formula, space group, theory, mean atomic volume [A^3/atom]
Zr10Sn5Bi3, P-62m, r²SCAN+rVV10, 22.5
Mg6Pt, Cmcm, r2SCAN, 20.4
LaZn3Ge, Cmcm, r²SCAN+rVV10, 18.9
Al27BiP26, F-43m, B3LYP, 21.4
CsTl4Bi2, Pnnm, r²SCAN+rVV10, 35.8
BiInSeS2, P2_1/m, r2SCAN, 27.0
LaMg3Rh, P2_1/m, r2SCAN, 23.3
AgBi4S7, Cm, r²SCAN+rVV10, 24.5